DFT results

Within r2SCAN, CaCu5-type ThFe5 is found to have a formation energy ΔE_cp relative to the most competing phases of 17 meV per atom and an electronic DOS g(E_F) of 0.70 per eV per atom.

Within r2SCAN+rVV10, K3Nb2Cl15 (C2) is found to have a formation energy ΔE_cp relative to the most competing phases of 30 meV per atom.